formula & system & functional & remark & energy change on moving the solute from a substitutional site in bulk Mo to its most stable site on either fracture surface [eV] \\
\hline
Y-doped Σ11 (332)[1$\bar{1}$0] symmetric tilt grain boundary in bcc Mo & one solute atom per 0.93 nm² & r2SCAN meta-GGA & not checked against measurements & -3.50 \\